First-principles data

ZnCoGeO4 (P4122) by r2SCAN+U → average on-site force constant of Zn 162 N/m, average on-site force constant of Co 208 N/m, average on-site force constant of Ge 420 N/m, average on-site force constant of O 239 N/m
Al(OH)2Cl·2H2O (C2/c) by r2SCAN+rVV10 (remark: without LO-TO splitting) → ω_max(Γ) 3745 cm⁻¹
SrCaAgBi (F-43m), holes by r2SCAN + SOC (remark: The undoped crystal's own electrons and holes change the coefficient by 10 μV/K or more up to 10¹⁹ per cm³ at 300 K, up to 10²⁰ at 600 K and up to 10²⁰ at 900 K, and the second set's often at heavier doping and lower temperature too. Those values, of which some even have their sign reversed, hang on the gap, and on giving electrons and holes the same relaxation time. r2SCAN usually makes a gap too narrow. HSE06 gives these bands a gap of 0.05 eV) → peak thermoelectric power factor per relaxation time at 300 K 20 ×10¹⁰ W/(m K² s), peak thermoelectric power factor per relaxation time at 600 K 62 ×10¹⁰ W/(m K² s), peak thermoelectric power factor per relaxation time at 900 K 94 ×10¹⁰ W/(m K² s)
Ca2CuO8P2 (P-1) by r2SCAN and HSE06 → highest polar LO phonon frequency 1125 cm⁻¹